Al(111) surface carrying 10.9 adsorbed chlorine atoms per nm², with no termination before adsorption, reaction 1/2 Cl2(g) → Cl(surface), periodic surface cell, 0.83 nm² in area; r²SCAN+rVV10 (remark: this method missed its lab check; a rebuilt layer, which a real surface needn't reach); mean reaction energy between zero coverage and this coverage -2.34 eV; avg. reaction energy, initial coverage 7.3 nm⁻², final coverage as stated -2.32 eV
hydroxylated MgO(111), with 13.1 bridging OH per nm², after replacing 13.1 OH per nm² by Cl, reaction OH(surface) + 1/2 Cl2(g) → Cl(surface) + 1/2 O2(g) + 1/2 H2(g), 0.92 nm² cell; rev-vdW-DF2//r²SCAN+rVV10 (remark: not checked against measurements; a rebuilt layer, which a real surface needn't reach); mean reaction energy between zero coverage and this coverage 1.85 eV
F-substituted a-InGaZnO4 (initially bare, 7.7 O nm⁻² replaced, 2 F for each), reaction O(surface) + 2 HF(g) → 2 F(surface) + H2O(g), periodic surface cell, 1.16 nm² in area; rev-vdW-DF2//r²SCAN+rVV10 (remark: not checked against measurements; a rebuilt layer, which a real surface needn't reach; one patch of a glass that a learned potential made); mean reaction energy between zero coverage and this coverage -1.46 eV; avg. reaction energy, initial coverage 6.0 nm⁻², final coverage as stated -1.21 eV
pristine monoclinic HfO2(-111) slab after swapping 0.8 O atoms per nm² for 2 F atoms each, reaction O(surface) + F2(g) → 2 F(surface) + 1/2 O2(g), periodic surface cell, 1.31 nm² in area; RPBE//r²SCAN+rVV10 (remark: not checked against measurements); mean reaction energy between zero coverage and this coverage -4.96 eV
initially bare α-quartz SiO2(0001), closed by siloxane bridges, after replacing 4.9 O per nm² by 2 F each, reaction O(surface) + F2(g) → 2 F(surface) + 1/2 O2(g), 1.44 nm² cell; HSE06//r²SCAN+rVV10 (remark: not checked against measurements; a rebuilt layer, which a real surface needn't reach); mean reaction energy between zero coverage and this coverage -4.66 eV
rearranged form of bare C54-TiSi2(001), after adsorbing 15.3 H per nm², reaction 1/2 H2(g) → H(surface), periodic surface cell, 1.57 nm² in area; rev-vdW-DF2//r²SCAN+rVV10 (remark: not checked against measurements; a rebuilt layer, which a real surface needn't reach); mean reaction energy between zero coverage and this coverage -0.15 eV; avg. reaction energy, initial coverage 11.5 nm⁻², final coverage as stated -0.12 eV
α-Al2O3(0001) (initially bare) at a coverage of 2.9 HF/nm², reaction HF(g) → HF(surface, split or whole), periodic surface cell, 1.37 nm² in area; r²SCAN+rVV10 (remark: not checked against measurements); mean reaction energy between zero coverage and this coverage -2.38 eV; avg. reaction energy, initial coverage 0.7 nm⁻², final coverage as stated -2.36 eV
fluorine-modified β-Si3N4(10-10), obtained from the clean surface by replacing 3.0 N/nm² with 3 F apiece, reaction N(surface) + 3 HF(g) → 3 F(surface) + NH3(g), periodic surface cell, 1.32 nm² in area; rev-vdW-DF2//r²SCAN+rVV10 (remark: not checked against measurements; a rebuilt layer, which a real surface needn't reach); mean reaction energy between zero coverage and this coverage -6.01 eV; avg. reaction energy, initial coverage 2.3 nm⁻², final coverage as stated -3.14 eV
initially bare Si(100), with buckled dimers (p(2×2)), after adsorbing 10.2 H per nm², reaction 1/2 H2(g) → H(surface), 1.18 nm² cell; rev-vdW-DF2//r²SCAN+rVV10 (remark: r2SCAN+rVV10 missed its lab check on metals; a rebuilt layer, which a real surface needn't reach); mean reaction energy between zero coverage and this coverage -0.67 eV; avg. reaction energy, initial coverage 8.5 nm⁻², final coverage as stated -0.12 eV
TiN (100) surface, bare before adsorption, with 2.8 × 10¹⁴ F atoms/cm² adsorbed, reaction HF(g) → F(surface) + 1/2 H2(g), periodic surface cell, 0.71 nm² in area; rev-vdW-DF2//r²SCAN+rVV10 (remark: not checked against measurements); mean reaction energy between zero coverage and this coverage -1.57 eV
InP (110) surface, bare before adsorption, with 10.9 × 10¹⁴ F atoms/cm² adsorbed, reaction F(g) → F(surface), periodic surface cell, 1.47 nm² in area; rev-vdW-DF2//r²SCAN+rVV10 (remark: r2SCAN+rVV10 missed its lab check on metals; a rebuilt layer, which a real surface needn't reach); mean reaction energy between zero coverage and this coverage -4.46 eV
NiAl (110) surface, bare before adsorption, with 4.3 × 10¹⁴ F atoms/cm² adsorbed, reaction 1/2 F2(g) → F(surface), periodic surface cell, 0.92 nm² in area; r²SCAN+rVV10 (remark: this method missed its lab check; a rebuilt layer, which a real surface needn't reach); mean reaction energy between zero coverage and this coverage -4.13 eV; avg. reaction energy, initial coverage 1.1 nm⁻², final coverage as stated -4.24 eV
Cu(111) surface carrying 1.5 adsorbed fluorine atoms per nm², with no termination before adsorption, reaction 1/2 F2(g) → F(surface), periodic surface cell, 0.66 nm² in area; RPBE//r²SCAN+rVV10 (remark: r2SCAN+rVV10 missed its lab check); mean reaction energy between zero coverage and this coverage -2.43 eV
hydroxylated rutile SnO2(110), with 4.7 terminal OH and 4.7 bridging OH per nm², after replacing 9.3 OH per nm² by Cl, reaction OH(surface) + 1/2 Cl2(g) → Cl(surface) + 1/2 O2(g) + 1/2 H2(g), 1.29 nm² cell; RPBE//r²SCAN+rVV10 (remark: not checked against measurements; sensitive to the slab's thickness); mean reaction energy between zero coverage and this coverage 1.58 eV
monolayer MoS2, after replacing 0.7 S per nm² by 2 O each, reaction S(surface) + O2(g) → 2 O(surface) + 1/2 S2(g), 1.40 nm² cell; RPBE//r²SCAN+rVV10 (remark: not checked against measurements); mean reaction energy between zero coverage and this coverage -0.96 eV
Mo(110) surface carrying 14.3 adsorbed hydrogen atoms per nm², with no termination before adsorption, reaction 1/2 H2(g) → H(surface), periodic surface cell, 0.84 nm² in area; r²SCAN+rVV10 (remark: this method missed its lab check); mean reaction energy between zero coverage and this coverage -0.81 eV; avg. reaction energy, initial coverage 10.7 nm⁻², final coverage as stated -0.78 eV
initially clean NiSi(010) (Pnma setting, b the shortest axis) after adsorption of 14.2 Cl/nm², reaction 1/2 Cl2(g) → Cl(surface), periodic surface cell, 1.13 nm² in area; rev-vdW-DF2//r²SCAN+rVV10 (remark: not checked against measurements; a rebuilt layer, which a real surface needn't reach; the starting surface has a lower form); mean reaction energy between zero coverage and this coverage -1.67 eV; avg. reaction energy, initial coverage 10.6 nm⁻², final coverage as stated -1.11 eV
initially bare AlN(10-10), after replacing 2.2 N per nm² by 3 Cl each, reaction N(surface) + 3/2 Cl2(g) → 3 Cl(surface) + 1/2 N2(g), periodic surface cell, 0.93 nm² in area; HSE06//r²SCAN+rVV10 (remark: not checked against measurements); mean reaction energy between zero coverage and this coverage -6.45 eV
initially bare diamond(100), with symmetric dimers (2×1), after adsorbing 7.9 O per nm², reaction 1/2 O2(g) → O(surface), 1.01 nm² cell; HSE06//r²SCAN+rVV10 (remark: r2SCAN+rVV10 missed its lab check on metals; a rebuilt layer, which a real surface needn't reach; r2SCAN+rVV10's magnetism here may be an artefact); mean reaction energy between zero coverage and this coverage -2.74 eV; avg. reaction energy, initial coverage 4.0 nm⁻², final coverage as stated -2.64 eV
Cl adsorbed on clean cubic TaN(100), coverage 15.6 nm⁻², reaction 1/2 Cl2(g) → Cl(surface), periodic surface cell, 0.77 nm² in area; r²SCAN+rVV10 (remark: not checked against measurements; a rebuilt layer, which a real surface needn't reach; r2SCAN+rVV10's magnetism here may be an artefact; the slab may be too thin; the starting surface has a lower form); mean reaction energy between zero coverage and this coverage -2.42 eV; avg. reaction energy, initial coverage 10.4 nm⁻², final coverage as stated -2.01 eV
HF-covered rutile TiO2(110) (2.6 HF/nm², initially bare), reaction HF(g) → HF(surface, split or whole), periodic surface cell, 1.15 nm² in area; rev-vdW-DF2//r²SCAN+rVV10 (remark: not checked against measurements; a rebuilt layer, which a real surface needn't reach; sensitive to the slab's thickness); mean reaction energy between zero coverage and this coverage -1.43 eV; avg. reaction energy, initial coverage 1.7 nm⁻², final coverage as stated -1.33 eV
(010) surface of β-Ga2O3, hydroxylated with 5.8 terminal and 5.8 bridging OH groups per nm², following adsorption of 4.4 HCl per nm², reaction HCl(g) → HCl(surface, split or whole), periodic surface cell, 1.37 nm² in area; RPBE//r²SCAN+rVV10 (remark: not checked against measurements); mean reaction energy between zero coverage and this coverage -0.47 eV; avg. reaction energy, initial coverage 2.9 nm⁻², final coverage as stated -0.12 eV
H/ZnO(10-10) (wurtzite, 11.9 H nm⁻² on the clean surface), reaction 1/2 H2(g) → H(surface), periodic surface cell, 1.34 nm² in area; rev-vdW-DF2//r²SCAN+rVV10 (remark: not checked against measurements); mean reaction energy between zero coverage and this coverage -0.24 eV; avg. reaction energy, initial coverage 8.9 nm⁻², final coverage as stated -0.14 eV
Ru(10-10) surface carrying 13.1 adsorbed oxygen atoms per nm², with no termination before adsorption, reaction 1/2 O2(g) → O(surface), periodic surface cell, 0.92 nm² in area; RPBE//r²SCAN+rVV10 (remark: r2SCAN+rVV10 missed its lab check; r2SCAN+rVV10's magnetism here may be an artefact); mean reaction energy between zero coverage and this coverage -1.90 eV; avg. reaction energy, initial coverage 8.7 nm⁻², final coverage as stated -1.17 eV
initially clean GaN(10-10) with 4.1 adsorbed HF molecules per nm², reaction HF(g) → HF(surface, split or whole), periodic surface cell, 0.99 nm² in area; rev-vdW-DF2//r²SCAN+rVV10 (remark: not checked against measurements); mean reaction energy between zero coverage and this coverage -2.67 eV; avg. reaction energy, initial coverage 3.0 nm⁻², final coverage as stated -2.80 eV
(111) surface of cubic bixbyite In2O3, initially clean, after substitution of 2 Br for each of 6.8 O atoms per nm², reaction O(surface) + Br2(g) → 2 Br(surface) + 1/2 O2(g), periodic surface cell, 1.78 nm² in area; RPBE//r²SCAN+rVV10 (remark: not checked against measurements; a rebuilt layer, which a real surface needn't reach); mean reaction energy between zero coverage and this coverage 0.13 eV
RuAl (110) surface, bare before adsorption, with 16.0 × 10¹⁴ N atoms/cm² adsorbed, reaction 1/2 N2(g) → N(surface), periodic surface cell, 1.00 nm² in area; RPBE//r²SCAN+rVV10 (remark: r2SCAN+rVV10 missed its lab check; a rebuilt layer, which a real surface needn't reach; r2SCAN+rVV10's magnetism here may be an artefact); mean reaction energy between zero coverage and this coverage 0.12 eV; avg. reaction energy, initial coverage 12.0 nm⁻², final coverage as stated 0.24 eV
Pd(110) surface carrying 4.7 adsorbed chlorine atoms per nm², with no termination before adsorption, reaction Cl(g) → Cl(surface), periodic surface cell, 0.86 nm² in area; rev-vdW-DF2//r²SCAN+rVV10 (remark: r2SCAN+rVV10 missed its lab check; its electronic state is in doubt; r2SCAN+rVV10's magnetism here may be an artefact); mean reaction energy between zero coverage and this coverage -3.33 eV
hydroxylated monoclinic ZrO2(-111), with 4.5 bridging OH per nm², after adsorbing 4.5 HCl per nm², reaction HCl(g) → HCl(surface, split or whole), 1.33 nm² cell; r²SCAN+rVV10 (remark: not checked against measurements; a rebuilt layer, which a real surface needn't reach); mean reaction energy between zero coverage and this coverage -1.62 eV; avg. reaction energy, initial coverage 3.0 nm⁻², final coverage as stated -1.37 eV
Si0.5Ge0.5(100), with OH on each dimer's Si and H on its Ge, on alternate sides of the row, after replacing 1.6 OH per nm² by F, reaction OH(surface) + 1/2 F2(g) → F(surface) + 1/2 O2(g) + 1/2 H2(g), 1.23 nm² cell; rev-vdW-DF2//r²SCAN+rVV10 (remark: r2SCAN+rVV10 missed its lab check on metals; one random arrangement of the alloy); mean reaction energy between zero coverage and this coverage -0.67 eV
4H-SiC(0001), with one H on each top Si atom, after adsorbing 4.1 H per nm², reaction 1/2 H2(g) → H(surface), periodic surface cell, 0.98 nm² in area; RPBE//r²SCAN+rVV10 (remark: r2SCAN+rVV10 missed its lab check on metals; a rebuilt layer, which a real surface needn't reach; on the hexagonally stacked one of this polytype's two terraces); mean reaction energy between zero coverage and this coverage 0.39 eV; avg. reaction energy, initial coverage 2.0 nm⁻², final coverage as stated 0.07 eV
initially bare Ag(100), after adsorbing 6.0 Br per nm², reaction 1/2 Br2(g) → Br(surface), 1.33 nm² cell; rev-vdW-DF2//r²SCAN+rVV10 (remark: r2SCAN+rVV10 missed its lab check); mean reaction energy between zero coverage and this coverage -1.69 eV; avg. reaction energy, initial coverage 3.0 nm⁻², final coverage as stated -1.64 eV